First-principles data

GGA-PBEsol run on monoclinic Ga1 S1 Sb1 Te2 (Pm, No. 6) (remark: doubtful) finished: near-Fermi-level density of states (DOS, window half-width ≈ 0.2 eV) = 0.129 states/eV per atom